DFT results

## an As dangling bond (backed by one As, one Ga and one In) with added H near the interface of Al2O3 on As-terminated In0.5Ga0.5As(001), 0.9 Å into the In0.5Ga0.5As from interface 1, the upper As-terminated (001) face of In0.5Ga0.5As against Al2O3
HSE results
remark: one site in one model; one charge is only metastable; a lower structure may be missing; the defect moves or rebonds away from this site; this method missed its lab check
energy of the 0/-1 transition level relative to the valence-band edge of In₀.₅Ga₀.₅As: 1.19 eV